DFT results

| formula | system | functional | remark | vertical level above valence band of Si (charge -1 to -2) [eV] | relaxation energy after the vertical transition (charge -1 to -2) [eV] | vertical level above valence band of Si (charge -2 to -1) [eV] | relaxation energy after the vertical transition (charge -2 to -1) [eV] | mass-weighted displacement ΔQ between the charge states (-1/-2) [amu^½ Å] |
|---|---|---|---|---|---|---|---|---|
| silicon monovacancy near the interface of SiO2 with the (111) face of silicon | 3.8 Å deep on the Si side of interface 2, 4 Si bonds at the site | HSE06 | one site in one model; one charge is only metastable; a nearby site is lower; a lower state of another sort isn't counted; this method missed its lab check; includes rebonding | 1.43 | 0.24 | 0.72 | 0.47 | 7.0 |